Relaxed structures from a DFT study of the reaction O-SbCl2* + H2S → O-SbCl(SH)* + HCl (co-reactant's ligand exchange; following O-H* + SbCl3 → O-SbCl2* + HCl; the grafted Sb is bonded to one O of the surface) on α-cristobalite SiO2(101) with 4.9 single silanols per nm²

They can include metastable forms and reference structures, such as a clean host or a free molecule. Learned potentials proposed many of the starting structures, and made any amorphous part.

A slab (Cl2H17O64SSbSi32), relaxed in r2SCAN+rVV10 with the first 40 atoms held:
117
Lattice="12.8567 0 0 -2.0524 12.6918 0 0 0 25" pbc="T T F"
H 7.08 2.814 6
H 3.353 5.987 6
H -0.375 9.16 6
H 8.755 12.333 6
H 1.73 0.184 6.474
H 10.859 3.357 6.474
H 7.132 6.53 6.474
H 3.405 9.703 6.474
O 5.86 1.102 7.332
O 2.133 4.275 7.332
O 11.262 7.448 7.332
O 7.535 10.621 7.332
Si 6.589 2.542 7.355
Si 2.862 5.715 7.355
Si -0.866 8.888 7.355
Si 8.264 12.061 7.355
Si 2.254 0.294 7.843
O 9.266 0.518 7.774
Si 11.383 3.467 7.843
O 5.539 3.691 7.774
Si 7.656 6.64 7.843
O 1.812 6.864 7.774
Si 3.929 9.813 7.843
O 10.942 10.037 7.774
O 0 2.816 7.898
O 9.129 5.989 7.898
O 5.402 9.162 7.898
O 1.675 12.335 7.898
Si 5.232 0.017 8.345
O 2.383 1.84 8.29
Si 1.505 3.19 8.345
O 11.512 5.013 8.29
Si 10.634 6.363 8.345
O 7.785 8.186 8.29
Si 6.907 9.536 8.345
O 4.058 11.358 8.29
O 7.806 2.577 8.414
O 4.078 5.75 8.414
O 0.351 8.923 8.414
O 9.48 12.096 8.414
Si 9.103 1.718 8.85
Si 10.775 11.237 8.85
O 10.409 2.67 8.866
Si 5.379 4.893 8.855
O 6.682 5.848 8.863
Si 1.65 8.066 8.857
O 2.955 9.019 8.863
O -0.776 12.19 8.866
O 5.262 0.655 9.829
O 1.53 3.808 9.835
O 10.665 7.002 9.824
O 6.942 10.179 9.822
O 8.884 1.138 10.341
O 10.535 10.661 10.338
O 5.202 4.333 10.36
O 1.461 7.509 10.362
O 9.273 5.287 11.236
O 5.525 8.469 11.216
O 1.772 11.661 11.215
Si 4.604 0.387 11.276
O 0.107 2.143 11.293
Si 0.888 3.561 11.29
Si 10.017 6.725 11.27
Si 6.286 9.896 11.261
O 3.598 1.594 11.643
O -0.127 4.769 11.627
O 8.97 7.904 11.622
O 5.244 11.077 11.612
Si 9.401 1.309 11.863
Si 5.699 4.524 11.892
Si 1.947 7.71 11.898
Si 11.065 10.829 11.857
O 10.869 0.667 12.038
O -0.319 10.198 11.988
O 7.177 3.919 12.115
O 3.425 7.101 12.109
O 9.532 2.863 12.28
O 5.795 6.082 12.307
O 2.054 9.269 12.306
Si 1.196 10.639 12.344
O -1.678 12.382 12.286
O 5.772 0.376 12.404
Si 12.4 1.074 12.371
O 2.057 3.577 12.408
Si 8.728 4.261 12.376
O 11.18 6.766 12.392
Si 4.969 7.466 12.372
O 7.453 9.928 12.383
O 8.372 0.51 12.83
Si 3.39 2.736 12.777
O 4.67 3.715 12.839
Si -0.357 5.905 12.761
O 0.914 6.897 12.843
Si 8.757 9.045 12.751
O 10.043 10.028 12.832
Si 5.044 12.206 12.753
O -0.258 1.779 13.826
O 8.951 4.946 13.837
O 5.166 8.207 13.812
O 1.28 11.379 13.759
O 3.204 2.054 14.244
H 9.857 4.918 14.175
O -0.722 5.195 14.181
H 6.045 8.143 14.208
O 8.406 8.366 14.187
O 4.795 11.503 14.202
H 4.867 10.54 14.259
H -0.291 4.358 14.381
H 8.789 7.505 14.384
H 2.298 1.863 14.521
H 12.241 1.245 14.562
H 8.004 12.17 14.708
H 9.711 11.283 14.966
Sb 2.06 12.114 15.375
S 8.993 12.213 15.619
Cl 2.415 9.991 16.348
Cl -0.115 12.504 16.295

A slab (Cl2H17O64SSbSi32), relaxed in r2SCAN+rVV10 with the first 40 atoms held:
117
Lattice="12.8567 0 0 -2.0524 12.6918 0 0 0 25" pbc="T T F"
H 7.08 2.814 6
H 3.353 5.987 6
H -0.375 9.16 6
H 8.755 12.333 6
H 1.73 0.184 6.474
H 10.859 3.357 6.474
H 7.132 6.53 6.474
H 3.405 9.703 6.474
O 5.86 1.102 7.332
O 2.133 4.275 7.332
O 11.262 7.448 7.332
O 7.535 10.621 7.332
Si 6.589 2.542 7.355
Si 2.862 5.715 7.355
Si -0.866 8.888 7.355
Si 8.264 12.061 7.355
Si 2.254 0.294 7.843
O 9.266 0.518 7.774
Si 11.383 3.467 7.843
O 5.539 3.691 7.774
Si 7.656 6.64 7.843
O 1.812 6.864 7.774
Si 3.929 9.813 7.843
O 10.942 10.037 7.774
O 0 2.816 7.898
O 9.129 5.989 7.898
O 5.402 9.162 7.898
O 1.675 12.335 7.898
Si 5.232 0.017 8.345
O 2.383 1.84 8.29
Si 1.505 3.19 8.345
O 11.512 5.013 8.29
Si 10.634 6.363 8.345
O 7.785 8.186 8.29
Si 6.907 9.536 8.345
O 4.058 11.358 8.29
O 7.806 2.577 8.414
O 4.078 5.75 8.414
O 0.351 8.923 8.414
O 9.48 12.096 8.414
Si 9.103 1.718 8.85
O 10.409 2.67 8.866
Si 5.379 4.893 8.855
O 6.682 5.848 8.863
Si 1.65 8.066 8.857
O 2.955 9.019 8.863
Si 10.775 11.237 8.85
O -0.775 12.189 8.866
O 5.261 0.653 9.83
O 1.53 3.81 9.834
O 10.666 7.002 9.824
O 6.944 10.18 9.821
O 8.885 1.14 10.343
O 10.534 10.66 10.338
O 5.202 4.334 10.361
O 1.46 7.511 10.363
O 9.272 5.287 11.234
O 5.525 8.47 11.214
O 1.772 11.662 11.222
Si 4.605 0.387 11.278
O 0.108 2.143 11.289
Si 0.888 3.562 11.288
Si 10.016 6.725 11.269
Si 6.287 9.897 11.26
O 3.6 1.596 11.643
O -0.128 4.769 11.626
O 8.971 7.906 11.617
O 5.245 11.079 11.61
Si 9.399 1.311 11.866
Si 5.698 4.526 11.893
Si 1.945 7.711 11.9
Si 11.061 10.828 11.858
O 10.869 0.671 12.041
O -0.322 10.198 11.988
O 7.176 3.922 12.116
O 3.424 7.103 12.11
O 9.529 2.865 12.283
O 5.793 6.084 12.308
O 2.051 9.269 12.311
Si 1.192 10.638 12.347
O -1.681 12.382 12.286
O 5.773 0.377 12.405
Si 12.402 1.076 12.369
O 2.057 3.579 12.405
Si 8.726 4.264 12.376
O 11.179 6.766 12.392
Si 4.968 7.469 12.371
O 7.453 9.929 12.383
O 8.374 0.507 12.831
Si 3.39 2.738 12.776
O 4.669 3.717 12.84
Si -0.36 5.904 12.761
O 0.913 6.896 12.843
Si 8.756 9.043 12.751
O 10.04 10.027 12.834
Si 5.045 12.204 12.754
O -0.249 1.785 13.822
O 8.95 4.955 13.834
O 5.165 8.211 13.81
O 1.269 11.375 13.766
O 3.199 2.055 14.242
H 9.854 4.922 14.176
O -0.724 5.195 14.181
H 6.045 8.148 14.205
O 8.399 8.355 14.18
H 4.854 10.531 14.248
O 4.794 11.495 14.199
H -0.291 4.359 14.384
H 8.78 7.492 14.374
H 2.291 1.869 14.514
H 12.251 1.251 14.559
H 8.145 12.07 14.555
H 9.832 11.286 15.118
Sb 2.062 12.121 15.371
S 8.992 12.221 15.591
Cl -0.102 12.516 16.312
Cl 2.423 10.005 16.358

A slab (Cl2H17O64SSbSi32), relaxed in r2SCAN+rVV10 with the first 40 atoms held:
117
Lattice="12.8567 0 0 -2.0524 12.6918 0 0 0 25" pbc="T T F"
H 7.08 2.814 6
H 3.353 5.987 6
H -0.375 9.16 6
H 8.755 12.333 6
H 1.73 0.184 6.474
H 10.859 3.357 6.474
H 7.132 6.53 6.474
H 3.405 9.703 6.474
O 5.86 1.102 7.332
O 2.133 4.275 7.332
O 11.262 7.448 7.332
O 7.535 10.621 7.332
Si 6.589 2.542 7.355
Si 2.862 5.715 7.355
Si -0.866 8.888 7.355
Si 8.264 12.061 7.355
Si 2.254 0.294 7.843
O 9.266 0.518 7.774
Si 11.383 3.467 7.843
O 5.539 3.691 7.774
Si 7.656 6.64 7.843
O 1.812 6.864 7.774
Si 3.929 9.813 7.843
O 10.942 10.037 7.774
O 0 2.816 7.898
O 9.129 5.989 7.898
O 5.402 9.162 7.898
O 1.675 12.335 7.898
Si 5.232 0.017 8.345
O 2.383 1.84 8.29
Si 1.505 3.19 8.345
O 11.512 5.013 8.29
Si 10.634 6.363 8.345
O 7.785 8.186 8.29
Si 6.907 9.536 8.345
O 4.058 11.358 8.29
O 7.806 2.577 8.414
O 4.078 5.75 8.414
O 0.351 8.923 8.414
O 9.48 12.096 8.414
Si 9.105 1.719 8.847
Si 10.775 11.238 8.848
O 10.409 2.672 8.866
Si 5.381 4.894 8.853
O 6.681 5.85 8.863
Si 1.65 8.065 8.856
O 2.953 9.02 8.864
O -0.775 12.19 8.867
O 5.233 0.617 9.85
O 1.53 3.81 9.833
O 10.665 7.01 9.822
O 6.954 10.184 9.816
O 8.891 1.141 10.338
O 10.534 10.663 10.334
O 5.214 4.331 10.358
O 1.463 7.502 10.361
O 9.274 5.298 11.229
O 5.482 8.502 11.188
Si 6.274 9.914 11.245
Si 4.617 0.392 11.327
O 0.115 2.142 11.295
Si 0.894 3.562 11.291
Si 10.017 6.736 11.269
O 1.758 11.68 11.347
O -0.138 4.756 11.629
O 8.97 7.912 11.623
O 5.253 11.117 11.576
O 3.624 1.616 11.684
Si 9.419 1.321 11.856
Si 5.72 4.549 11.883
Si 1.947 7.682 11.897
Si 11.051 10.818 11.857
O 10.886 0.67 12.017
O -0.335 10.175 11.985
O 7.189 3.929 12.119
O 3.432 7.087 12.111
O 9.559 2.879 12.257
O 5.83 6.117 12.262
Si 4.973 7.481 12.345
O 2.039 9.236 12.331
O -1.658 12.372 12.289
O 5.805 0.391 12.429
Si 12.414 1.059 12.358
O 2.066 3.591 12.401
Si 8.743 4.269 12.37
O 11.186 6.77 12.387
O 7.418 9.91 12.383
Si 1.167 10.597 12.397
Si 5.083 12.221 12.748
O 8.39 0.543 12.826
Si 3.414 2.782 12.793
O 4.676 3.783 12.844
Si -0.365 5.895 12.762
O 0.928 6.858 12.843
Si 8.737 9.051 12.753
O 10.006 10.047 12.817
O -0.247 1.749 13.825
O 8.973 4.945 13.834
O 5.18 8.213 13.793
O 1.279 11.26 13.871
H 6.08 8.172 14.149
H 9.883 4.924 14.164
O -0.737 5.187 14.183
O 8.37 8.362 14.181
H 4.943 10.494 14.158
O 4.928 11.46 14.179
O 3.267 2.175 14.293
H -0.296 4.358 14.39
H 8.812 7.538 14.41
H 2.489 1.64 14.49
H 12.657 1.147 14.576
Cl -0.72 9.12 15.185
H 4.547 1.136 15.426
H 3.86 12.419 15.578
Sb 0.934 10.773 15.723
Cl -0.645 12.553 16.052
S 5.026 0.332 16.402

A slab (Cl2H17O64SSbSi32), relaxed in r2SCAN+rVV10 with the first 40 atoms held:
117
Lattice="12.8567 0 0 -2.0524 12.6918 0 0 0 25" pbc="T T F"
H 7.08 2.814 6
H 3.353 5.987 6
H -0.375 9.16 6
H 8.755 12.333 6
H 1.73 0.184 6.474
H 10.859 3.357 6.474
H 7.132 6.53 6.474
H 3.405 9.703 6.474
O 5.86 1.102 7.332
O 2.133 4.275 7.332
O 11.262 7.448 7.332
O 7.535 10.621 7.332
Si 6.589 2.542 7.355
Si 2.862 5.715 7.355
Si -0.866 8.888 7.355
Si 8.264 12.061 7.355
Si 2.254 0.294 7.843
O 9.266 0.518 7.774
Si 11.383 3.467 7.843
O 5.539 3.691 7.774
Si 7.656 6.64 7.843
O 1.812 6.864 7.774
Si 3.929 9.813 7.843
O 10.942 10.037 7.774
O 0 2.816 7.898
O 9.129 5.989 7.898
O 5.402 9.162 7.898
O 1.675 12.335 7.898
Si 5.232 0.017 8.345
O 2.383 1.84 8.29
Si 1.505 3.19 8.345
O 11.512 5.013 8.29
Si 10.634 6.363 8.345
O 7.785 8.186 8.29
Si 6.907 9.536 8.345
O 4.058 11.358 8.29
O 7.806 2.577 8.414
O 4.078 5.75 8.414
O 0.351 8.923 8.414
O 9.48 12.096 8.414
Si 9.103 1.718 8.849
Si 10.775 11.237 8.849
O 10.408 2.671 8.866
Si 5.379 4.893 8.855
O 6.682 5.848 8.863
Si 1.65 8.066 8.857
O 2.954 9.019 8.862
O -0.776 12.19 8.866
O 5.263 0.656 9.829
O 1.526 3.811 9.834
O 10.661 7.001 9.826
O 6.943 10.181 9.821
O 8.891 1.134 10.34
O 10.537 10.656 10.336
O 5.201 4.333 10.361
O 1.463 7.508 10.361
O 9.269 5.296 11.247
O 5.529 8.472 11.217
O 1.769 11.67 11.22
Si 4.606 0.392 11.277
O 0.104 2.154 11.299
Si 0.887 3.571 11.292
Si 10.016 6.732 11.275
Si 6.287 9.901 11.261
O 3.603 1.604 11.641
O -0.124 4.781 11.634
O 8.975 7.916 11.626
O 5.245 11.082 11.611
Si 9.407 1.309 11.862
Si 5.702 4.524 11.892
Si 1.954 7.714 11.895
Si 11.072 10.832 11.852
O 10.875 0.668 12.046
O -0.314 10.195 11.985
O 7.178 3.914 12.11
O 3.431 7.101 12.106
O 9.538 2.865 12.268
O 5.802 6.083 12.304
O 2.064 9.274 12.297
Si 1.2 10.639 12.343
O -1.666 12.387 12.269
O 5.773 0.379 12.406
Si 12.408 1.075 12.372
O 2.06 3.587 12.405
Si 8.728 4.259 12.377
O 11.181 6.775 12.395
Si 4.975 7.467 12.371
O 7.454 9.937 12.383
O 8.373 0.516 12.829
Si 3.391 2.744 12.776
O 4.673 3.72 12.844
Si -0.354 5.92 12.765
O 0.92 6.909 12.845
Si 8.761 9.059 12.753
O 10.048 10.041 12.833
Si 5.047 12.21 12.753
O -0.238 1.763 13.833
O 8.946 4.925 13.846
O 5.169 8.203 13.813
O 1.278 11.366 13.766
O 3.193 2.058 14.24
H 9.848 4.892 14.191
O -0.716 5.226 14.193
H 6.045 8.134 14.213
O 8.405 8.394 14.193
O 4.803 11.508 14.202
H 4.869 10.545 14.258
H 8.85 7.579 14.442
H 2.283 1.867 14.502
H -0.223 4.441 14.45
H 12.256 1.228 14.566
H 8.005 12.164 14.742
H 9.715 11.278 14.988
Sb 2.06 12.123 15.37
S 9.007 12.217 15.639
Cl -0.111 12.501 16.3
Cl 2.436 10.012 16.363

A slab (ClH16O64SSbSi32), relaxed in r2SCAN+rVV10 with the first 40 atoms held:
115
Lattice="12.8567 0 0 -2.0524 12.6918 0 0 0 25" pbc="T T F"
H 7.08 2.814 6
H 3.353 5.987 6
H -0.375 9.16 6
H 8.755 12.333 6
H 1.73 0.184 6.474
H 10.859 3.357 6.474
H 7.132 6.53 6.474
H 3.405 9.703 6.474
O 5.86 1.102 7.332
O 2.133 4.275 7.332
O 11.262 7.448 7.332
O 7.535 10.621 7.332
Si 6.589 2.542 7.355
Si 2.862 5.715 7.355
Si -0.866 8.888 7.355
Si 8.264 12.061 7.355
Si 2.254 0.294 7.843
O 9.266 0.518 7.774
Si 11.383 3.467 7.843
O 5.539 3.691 7.774
Si 7.656 6.64 7.843
O 1.812 6.864 7.774
Si 3.929 9.813 7.843
O 10.942 10.037 7.774
O 0 2.816 7.898
O 9.129 5.989 7.898
O 5.402 9.162 7.898
O 1.675 12.335 7.898
Si 5.232 0.017 8.345
O 2.383 1.84 8.29
Si 1.505 3.19 8.345
O 11.512 5.013 8.29
Si 10.634 6.363 8.345
O 7.785 8.186 8.29
Si 6.907 9.536 8.345
O 4.058 11.358 8.29
O 7.806 2.577 8.414
O 4.078 5.75 8.414
O 0.351 8.923 8.414
O 9.48 12.096 8.414
Si 9.107 1.72 8.853
O 10.408 2.676 8.864
Si 5.378 4.893 8.855
O 6.68 5.848 8.864
Si 1.651 8.066 8.853
O 2.953 9.021 8.864
Si 10.776 11.237 8.851
O -0.774 12.189 8.865
O 5.236 0.639 9.839
O 1.523 3.837 9.818
O 10.658 7.008 9.822
O 6.945 10.175 9.822
O 10.541 10.661 10.34
O 8.931 1.147 10.353
O 5.192 4.327 10.357
O 1.463 7.498 10.356
O 0.101 2.148 11.24
O 9.207 5.336 11.229
O 5.463 8.515 11.221
Si 4.58 0.408 11.297
Si 0.86 3.579 11.261
Si 9.986 6.755 11.261
Si 6.262 9.924 11.253
O 1.726 11.692 11.271
O -0.173 4.776 11.595
O 8.961 7.955 11.598
O 5.25 11.14 11.572
O 3.589 1.629 11.658
Si 9.413 1.359 11.887
Si 5.669 4.538 11.893
Si 1.926 7.696 11.895
Si 11.045 10.846 11.867
O -0.346 10.198 12.033
O 10.883 0.754 12.143
O 7.142 3.931 12.139
O 3.405 7.103 12.145
O 9.516 2.923 12.269
O 5.785 6.107 12.267
O 2.029 9.258 12.302
O -1.666 12.406 12.254
O 5.756 0.401 12.416
Si 12.438 1.108 12.381
O 2.028 3.628 12.373
Si 8.689 4.304 12.375
O 11.145 6.773 12.39
Si 4.952 7.483 12.37
O 7.407 9.939 12.396
Si 1.173 10.632 12.369
Si -0.396 5.899 12.743
Si 8.731 9.075 12.749
Si 5.044 12.252 12.728
O 8.353 0.569 12.823
Si 3.341 2.775 12.784
O 4.624 3.761 12.848
O 0.88 6.891 12.832
O 10 10.07 12.832
O -0.177 1.787 13.84
O 8.918 4.999 13.833
O 5.189 8.192 13.824
O 1.331 11.315 13.822
H 0.726 1.735 14.186
O 2.936 2.148 14.217
H 9.822 4.95 14.177
O -0.75 5.181 14.161
H 6.088 8.114 14.173
O 8.373 8.348 14.162
H 5.185 10.602 14.224
O 4.802 11.487 14.158
H -0.353 4.321 14.338
H 8.753 7.478 14.325
H 3.537 1.568 14.718
Sb 2.191 10.773 15.5
H 5.903 0.335 15.794
S 4.662 0.337 16.316
Cl 0.141 10.658 16.663

A slab (ClH16O64SSbSi32), relaxed in r2SCAN+rVV10 with the first 40 atoms held:
115
Lattice="12.8567 0 0 -2.0524 12.6918 0 0 0 25" pbc="T T F"
H 7.08 2.814 6
H 3.353 5.987 6
H -0.375 9.16 6
H 8.755 12.333 6
H 1.73 0.184 6.474
H 10.859 3.357 6.474
H 7.132 6.53 6.474
H 3.405 9.703 6.474
O 5.86 1.102 7.332
O 2.133 4.275 7.332
O 11.262 7.448 7.332
O 7.535 10.621 7.332
Si 6.589 2.542 7.355
Si 2.862 5.715 7.355
Si -0.866 8.888 7.355
Si 8.264 12.061 7.355
Si 2.254 0.294 7.843
O 9.266 0.518 7.774
Si 11.383 3.467 7.843
O 5.539 3.691 7.774
Si 7.656 6.64 7.843
O 1.812 6.864 7.774
Si 3.929 9.813 7.843
O 10.942 10.037 7.774
O 0 2.816 7.898
O 9.129 5.989 7.898
O 5.402 9.162 7.898
O 1.675 12.335 7.898
Si 5.232 0.017 8.345
O 2.383 1.84 8.29
Si 1.505 3.19 8.345
O 11.512 5.013 8.29
Si 10.634 6.363 8.345
O 7.785 8.186 8.29
Si 6.907 9.536 8.345
O 4.058 11.358 8.29
O 7.806 2.577 8.414
O 4.078 5.75 8.414
O 0.351 8.923 8.414
O 9.48 12.096 8.414
Si 9.107 1.72 8.854
O 10.408 2.676 8.864
Si 5.378 4.893 8.854
O 6.68 5.849 8.864
Si 1.65 8.065 8.853
O 2.953 9.021 8.864
Si 10.776 11.237 8.852
O -0.774 12.189 8.865
O 5.236 0.637 9.839
O 1.524 3.833 9.821
O 10.66 7.008 9.821
O 6.943 10.176 9.822
O 10.543 10.664 10.342
O 8.929 1.154 10.357
O 5.192 4.328 10.356
O 1.463 7.495 10.355
O 0.091 2.149 11.24
O 9.202 5.337 11.224
O 5.448 8.529 11.221
Si 4.573 0.415 11.295
Si 0.856 3.578 11.261
Si 9.983 6.757 11.258
Si 6.255 9.934 11.252
O 1.713 11.701 11.278
O 3.589 1.644 11.643
O -0.177 4.778 11.59
O 8.957 7.958 11.589
O 5.251 11.156 11.57
Si 9.403 1.366 11.893
Si 5.665 4.549 11.891
Si 1.921 7.697 11.895
Si 11.038 10.849 11.873
O -0.352 10.206 12.048
O 7.136 3.94 12.144
O 10.874 0.761 12.151
O 3.4 7.105 12.153
O 9.508 2.93 12.277
O 5.784 6.119 12.258
O 2.023 9.26 12.295
O -1.678 12.409 12.264
O 5.745 0.409 12.417
Si 12.429 1.113 12.384
O 2.016 3.622 12.383
Si 8.684 4.313 12.376
O 11.14 6.773 12.389
Si 4.946 7.492 12.369
O 7.4 9.938 12.396
Si 1.169 10.634 12.375
Si -0.401 5.899 12.74
Si 8.723 9.072 12.745
Si 5.033 12.262 12.732
O 8.344 0.577 12.83
Si 3.341 2.781 12.778
O 4.614 3.779 12.845
O 0.874 6.893 12.832
O 9.992 10.069 12.833
O -0.181 1.799 13.841
O 8.915 5.02 13.828
O 5.188 8.197 13.824
O 1.34 11.302 13.834
H 0.722 1.74 14.186
O 2.965 2.132 14.211
H 9.818 4.968 14.174
O -0.751 5.173 14.156
H 6.091 8.124 14.167
O 8.367 8.334 14.153
H 5.175 10.604 14.215
O 4.774 11.48 14.15
H -0.376 4.299 14.312
H 8.724 7.45 14.294
H 3.596 1.546 14.666
Sb 2.286 10.768 15.469
S 4.881 0.352 16.18
Cl 0.292 10.649 16.748
H 3.779 0.423 16.948

A slab (ClH16O64SSbSi32), relaxed in r2SCAN+rVV10 with the first 40 atoms held:
115
Lattice="12.8567 0 0 -2.0524 12.6918 0 0 0 25" pbc="T T F"
H 7.08 2.814 6
H 3.353 5.987 6
H -0.375 9.16 6
H 8.755 12.333 6
H 1.73 0.184 6.474
H 10.859 3.357 6.474
H 7.132 6.53 6.474
H 3.405 9.703 6.474
O 5.86 1.102 7.332
O 2.133 4.275 7.332
O 11.262 7.448 7.332
O 7.535 10.621 7.332
Si 6.589 2.542 7.355
Si 2.862 5.715 7.355
Si -0.866 8.888 7.355
Si 8.264 12.061 7.355
Si 2.254 0.294 7.843
O 9.266 0.518 7.774
Si 11.383 3.467 7.843
O 5.539 3.691 7.774
Si 7.656 6.64 7.843
O 1.812 6.864 7.774
Si 3.929 9.813 7.843
O 10.942 10.037 7.774
O 0 2.816 7.898
O 9.129 5.989 7.898
O 5.402 9.162 7.898
O 1.675 12.335 7.898
Si 5.232 0.017 8.345
O 2.383 1.84 8.29
Si 1.505 3.19 8.345
O 11.512 5.013 8.29
Si 10.634 6.363 8.345
O 7.785 8.186 8.29
Si 6.907 9.536 8.345
O 4.058 11.358 8.29
O 7.806 2.577 8.414
O 4.078 5.75 8.414
O 0.351 8.923 8.414
O 9.48 12.096 8.414
Si 10.774 11.236 8.848
Si 9.105 1.718 8.853
O 10.409 2.673 8.865
Si 5.38 4.894 8.853
O 6.682 5.848 8.864
Si 1.65 8.067 8.857
O 2.954 9.02 8.863
O -0.776 12.19 8.867
O 5.258 0.656 9.829
O 1.514 3.797 9.84
O 10.669 7.007 9.822
O 6.941 10.182 9.82
O 10.522 10.65 10.329
O 8.913 1.143 10.351
O 5.2 4.333 10.358
O 1.466 7.514 10.365
O 9.277 5.288 11.225
O 5.511 8.485 11.214
O 1.753 11.672 11.209
Si 4.596 0.391 11.275
O 0.073 2.16 11.332
Si 0.875 3.567 11.299
Si 10.013 6.73 11.263
Si 6.283 9.908 11.26
O 3.592 1.605 11.638
O -0.126 4.787 11.636
O 8.958 7.903 11.607
O 5.249 11.096 11.61
Si 11.056 10.804 11.846
Si 9.401 1.318 11.886
Si 5.702 4.534 11.886
Si 1.949 7.724 11.9
O -0.325 10.174 11.961
O 10.869 0.681 12.102
O 7.178 3.929 12.109
O 3.424 7.111 12.122
O 9.535 2.876 12.291
O 5.797 6.094 12.293
O 2.058 9.285 12.304
Si 1.18 10.642 12.33
O -1.674 12.361 12.268
O 5.754 0.375 12.408
Si 12.413 1.052 12.395
O 2.057 3.589 12.404
Si 8.728 4.272 12.371
O 11.172 6.778 12.389
Si 4.97 7.478 12.371
O 7.449 9.925 12.381
Si 8.749 9.036 12.748
O 8.345 0.537 12.829
Si 3.394 2.753 12.766
O 4.673 3.729 12.836
Si -0.361 5.929 12.763
O 0.91 6.92 12.847
O 10.041 10.009 12.827
Si 5.035 12.215 12.76
O 1.216 11.386 13.746
O 8.944 4.979 13.825
O 5.18 8.206 13.816
O -0.167 1.696 13.871
O 3.198 2.084 14.242
H 9.843 4.937 14.177
O -0.728 5.236 14.192
H 6.071 8.156 14.188
O 8.396 8.328 14.17
O 4.773 11.498 14.197
H 8.733 7.437 14.315
H 4.886 10.54 14.251
H 2.285 1.85 14.457
H -0.235 4.453 14.453
H 0.029 1.079 14.591
Sb 1.94 12.135 15.386
H -0.77 11.385 15.879
S -0.345 12.606 16.25
Cl 2.164 9.996 16.38

A slab (ClH16O64SSbSi32), relaxed in r2SCAN+rVV10 with the first 40 atoms held:
115
Lattice="12.8567 0 0 -2.0524 12.6918 0 0 0 25" pbc="T T F"
H 7.08 2.814 6
H 3.353 5.987 6
H -0.375 9.16 6
H 8.755 12.333 6
H 1.73 0.184 6.474
H 10.859 3.357 6.474
H 7.132 6.53 6.474
H 3.405 9.703 6.474
O 5.86 1.102 7.332
O 2.133 4.275 7.332
O 11.262 7.448 7.332
O 7.535 10.621 7.332
Si 6.589 2.542 7.355
Si 2.862 5.715 7.355
Si -0.866 8.888 7.355
Si 8.264 12.061 7.355
Si 2.254 0.294 7.843
O 9.266 0.518 7.774
Si 11.383 3.467 7.843
O 5.539 3.691 7.774
Si 7.656 6.64 7.843
O 1.812 6.864 7.774
Si 3.929 9.813 7.843
O 10.942 10.037 7.774
O 0 2.816 7.898
O 9.129 5.989 7.898
O 5.402 9.162 7.898
O 1.675 12.335 7.898
Si 5.232 0.017 8.345
O 2.383 1.84 8.29
Si 1.505 3.19 8.345
O 11.512 5.013 8.29
Si 10.634 6.363 8.345
O 7.785 8.186 8.29
Si 6.907 9.536 8.345
O 4.058 11.358 8.29
O 7.806 2.577 8.414
O 4.078 5.75 8.414
O 0.351 8.923 8.414
O 9.48 12.096 8.414
Si 9.108 1.72 8.85
O 10.408 2.678 8.864
Si 5.378 4.892 8.854
O 6.679 5.848 8.863
Si 1.65 8.066 8.854
O 2.953 9.021 8.864
Si 10.776 11.237 8.851
O -0.774 12.189 8.865
O 5.234 0.637 9.841
O 1.521 3.84 9.817
O 10.659 7.01 9.821
O 6.941 10.174 9.823
O 10.546 10.66 10.341
O 8.935 1.146 10.35
O 5.193 4.319 10.354
O 1.465 7.502 10.358
O 0.097 2.16 11.246
O 9.193 5.354 11.229
O 5.454 8.531 11.236
Si 4.576 0.414 11.299
Si 0.858 3.59 11.261
Si 9.982 6.768 11.259
Si 6.258 9.936 11.256
O 1.72 11.699 11.283
O -0.173 4.79 11.593
O 8.963 7.976 11.589
O 5.256 11.162 11.571
O 3.588 1.639 11.656
Si 9.418 1.372 11.88
Si 5.669 4.54 11.889
Si 1.926 7.702 11.898
Si 11.045 10.852 11.869
O -0.347 10.203 12.047
O 10.884 0.762 12.148
O 7.141 3.931 12.142
O 9.524 2.939 12.247
O 5.786 6.111 12.247
O 3.402 7.105 12.153
O -1.664 12.414 12.249
O 2.03 9.263 12.304
O 5.751 0.412 12.42
Si 12.441 1.115 12.384
O 2.027 3.64 12.372
Si 8.688 4.312 12.371
O 11.138 6.781 12.391
Si 4.95 7.484 12.375
O 7.404 9.953 12.399
Si 1.172 10.635 12.38
Si -0.4 5.911 12.743
Si 8.728 9.086 12.746
Si 5.047 12.275 12.725
O 8.353 0.596 12.82
Si 3.339 2.785 12.782
O 4.624 3.768 12.849
O 0.875 6.903 12.835
O 9.997 10.082 12.836
O -0.172 1.784 13.847
O 8.919 4.993 13.834
O 5.192 8.164 13.839
O 1.332 11.311 13.837
H 0.734 1.737 14.187
O 2.932 2.155 14.214
H 9.825 4.95 14.172
O -0.758 5.193 14.16
H 6.096 8.093 14.176
O 8.36 8.352 14.153
O 4.807 11.521 14.162
H 8.741 7.484 14.322
H 5.275 10.686 14.281
H -0.333 4.352 14.361
H 3.534 1.581 14.719
Sb 2.235 10.796 15.501
H 5.917 0.398 15.743
S 4.689 0.372 16.294
Cl 0.22 10.684 16.726
